PET-MAD, quasi-harmonic to first order (on a structure that the potential relaxed and DFT didn't) predicts that In1 Mo1 O7 V1 (space group R3, No. 146) has an αL (directional avg., 300 K, ML potential) of 8.0 ×10⁻⁶ K⁻¹, a mean linear thermal expansion coefficient from 300 to 1000 K predicted by a machine-learning potential of 9.8 ×10⁻⁶ K⁻¹, a thermodynamic Grüneisen parameter at 300 K computed with a machine-learned interatomic potential of 0.22, a lattice thermal expansion coefficient (1/a)(da/dT) at 300 K with an ML potential of 16.8 ×10⁻⁶ K⁻¹, a b-axis CTE at 300 K (ML potential) of 16.8 ×10⁻⁶ K⁻¹ and a thermal expansion coefficient along the c axis at 300 K from a machine-learned potential of -9.6 ×10⁻⁶ K⁻¹. PET-OMAD, quasi-harmonic to first order (on a structure that the potential relaxed and DFT didn't) predicts that F3 Tl1 (space group Pnma, No. 62) has an αL (directional avg., 300 K, ML potential) of 25.5 ×10⁻⁶ K⁻¹, a thermodynamic Grüneisen parameter at 300 K computed with a machine-learned interatomic potential of 1.49, a lattice thermal expansion coefficient (1/a)(da/dT) at 300 K with an ML potential of -3.4 ×10⁻⁶ K⁻¹, a b-axis CTE at 300 K (ML potential) of 35.8 ×10⁻⁶ K⁻¹ and a thermal expansion coefficient along the c axis at 300 K from a machine-learned potential of 44.1 ×10⁻⁶ K⁻¹. a learned potential, quasi-harmonic to first order, on a structure that the potential relaxed and DFT didn't gives F6 Mg1 Sn2 (space group P2_1/c, No. 14) an αL (directional avg., 300 K, ML potential) of 29.9 ×10⁻⁶ K⁻¹, a thermodynamic Grüneisen parameter at 300 K computed with a machine-learned interatomic potential of 0.54 and an αV KT (300 K, ML potential) of 1.04 MPa/K. a learned potential, quasi-harmonic to first order, on a structure that the potential relaxed and DFT didn't predicts that MnBO3 (space group C2/c) has an αL (directional avg., 300 K, ML potential) of 6.3 ×10⁻⁶ K⁻¹, a mean linear thermal expansion coefficient from 300 to 1000 K predicted by a machine-learning potential of 7.8 ×10⁻⁶ K⁻¹, a thermodynamic Grüneisen parameter at 300 K computed with a machine-learned interatomic potential of 1.06 and an αV KT (300 K, ML potential) of 3.00 MPa/K.